First-principles data

[PBEsol] Mg2Zn3O5 (I-4m2): mean atomic volume = 12 Å³/atom
[rev-vdW-DF2] TaNb3P4 (C2), -0.5% uniaxial strain along [100]: mean atomic volume = 16 Å³/atom